{"compound": "gaseous HfHF3⁻", "system": "doublet, anion of: trifluorohydridohafnium", "method": "ωB97X-D3(BJ)", "largest ∠F–Hf–H [°]": 130}